Computed values

1. ScTi3Sn2C2 [P3m1]: DFT-r2SCAN maximum ρλ over the transport axes 34.0 ×10⁻¹⁶ Ω m²
2. monoclinic Rb2ThMo3O12 [C2/c, #15]: r2SCAN shifted to the HSE06 gap refractive index in the long-wavelength limit 1.94, electronic contribution to the dielectric constant 3.78, index of refraction n for 589 nm light 1.99, long-wavelength Δn 0.026, optical anisotropy Δn (589 nm) 0.029, V_d 29
3. Pr5Ge3C [P63/mcm]: DFT-r2SCAN Pr–C nearest-neighbor distance 2.62 angstrom, Pr–Ge nearest-neighbor distance 3.18 angstrom
4. Ba2Al2Sn5 [P4/mmm], 119Sn Mössbauer spectrum: DFT-r2SCAN average Mössbauer isomer shift (IS) referenced to CaSnO3 or SnO2 2.51 mm/s
5. tetragonal K2PaNbO6 [P4mm, #99]: DFT-r2SCAN E_f -3.06 eV/atom
6. orthorhombic V6Cr5Ru [Immm, #71]: DFT-r2SCAN saturation magnetisation μ_0M_s 0.19 T, degree of spin polarisation at the Fermi energy -64 %
7. rhombohedral Pb3GeBr8 [R-3m, #166]: r2SCAN+rVV10 energy above hull (E_hull) 49 meV atom⁻¹, cohesive energy per atom 2.98 eV/atom, theoretical density 5.50 g/cm^3, formation energy with SOC -0.812 eV/atom
8. orthorhombic Ta2NiB3 [Fmmm, #69]: DFT-r2SCAN density of electronic states at ε_F 0.15 per eV per atom
9. YHf2N3 [Immm]: DFT-r2SCAN compression modulus 241 GPa
10. orthorhombic Fe2CrO5 [Cmcm, #63]: DFT-r2SCAN average spin moment m_s per Fe site including the moments it induces 4.68 μ_B, average spin moment m_s per Cr site including the moments it induces 1.9 μ_B
11. orthorhombic Ca4AgAu3 [Pmm2, #25]: DFT-r2SCAN interband contribution to ε_2 at 0.5 eV 34, interband contribution to ε_2 at 0.75 eV 38, interband contribution to ε_2 at 1 eV 27, interband contribution to ε_2 at 1.25 eV 18, interband contribution to ε_2 at 1.5 eV 12, interband contribution to ε_2 at 2 eV 8.3
12. monoclinic La6Zr8F47 [C2, #5]: DFT-r2SCAN 5d-projected local density of states at the Fermi level per eV per lanthanum atom 0.081, 4f-projected local density of states at the Fermi level per eV per lanthanum atom 0.098, 4d-projected local density of states at the Fermi level per eV per zirconium atom 1.03, 2p-projected local density of states at the Fermi level per eV per fluorine atom 0.025
13. Ti2CuAu [P4mm]: DFT-r2SCAN mean Ti Bader volume 12.5 Å³, mean Cu Bader volume 14.8 Å³, mean Au Bader volume 21.5 Å³
14. Ca2Ir3Al [R-3m]: DFT-r2SCAN N(E_F) with SOC 0.83 per eV per atom, cohesive energy with SOC 5.13 eV/atom
15. monoclinic AuRh2Te4 [C2/m, #12]: DFT-r2SCAN maximum ρλ over the transport axes 54.6 ×10⁻¹⁶ Ω m²
16. orthorhombic Y2Ni4Zn5 [Fmmm, #69]: DFT-r2SCAN maximum ρλ over the transport axes 25.2 ×10⁻¹⁶ Ω m²
17. orthorhombic GaIrS [Pmn2_1, #31]: DFT-r2SCAN electron effective mass 0.69 m_0
18. monoclinic Rb3Ce2TbS6 [C2/m, #12]: r2SCAN+rVV10 (remark: 4f levels left out) theoretical E_gap 0.75 eV
19. hexagonal Ti4ZnSiN2 [P-6m2, #187]: DFT-r2SCAN compression modulus 169 GPa
20. hexagonal ScAg2Ga [P6_3/mmc, #194]: DFT-r2SCAN EFG tensor eigenvalue V_zz for Sc -0.98 ×10²¹ V/m², Sc-site field-gradient asymmetry parameter 0.00, modulus of the scandium nuclear quadrupole coupling e²Qq/h 5.21 MHz, highest Sc NQR frequency 1.12 MHz, EFG tensor eigenvalue V_zz for Ag -1.86 ×10²¹ V/m², Ag-site field-gradient asymmetry parameter 0.00
21. Sr12Pd6Bi [Im-3]: DFT-r2SCAN N(E_F) with SOC 0.57 per eV per atom
22. hexagonal Sc3FeGa3Sn2 [P-62m, #189]: DFT-r2SCAN Ga 4p orbital occupancy per atom 2.3, gallium 4p band centre (filled states only, Fermi level at zero) -3.45 eV, Sn 5s orbital occupancy per atom 1.3, tin 5s band centre (filled states only, Fermi level at zero) -7.83 eV, Sn 5p orbital occupancy per atom 3.1, tin 5p band centre (filled states only, Fermi level at zero) -2.74 eV
23. rhombohedral SrFe12B6 [R-3m, #166]: DFT-r2SCAN EFG tensor eigenvalue V_zz for Sr -1.88 ×10²¹ V/m², Sr-site field-gradient asymmetry parameter 0.00, modulus of the strontium nuclear quadrupole coupling e²Qq/h 13.9 MHz, highest Sr NQR frequency 2.31 MHz, EFG tensor eigenvalue V_zz for B 0.87 ×10²¹ V/m², B-site field-gradient asymmetry parameter 0.46
24. Cs2IrH4F10 [P21/c]: DFT-r2SCAN V/N 15.0 Å³/atom